Simulation summary

crystal, symmetry, case, method, specific surface energy [J m⁻²]
cristobalite-type GeO2, P41212, "(100) face, slab thickness = 10.0 Å", PBE, 0.48